Calculated properties

Crystal & Symmetry & Method & Result \\
\hline
TlAgCd2Se4 & I-42m & HSE06 & calculated energy band gap 0.66 eV \\
Y$_{7}$HfW$_{7}$SiO$_{32}$ & P1 & r2SCAN+U & mass density 7.33 g cm⁻³; formation energy ΔE$_{cp}$ relative to the most competing phases 133 meV atom⁻¹ \\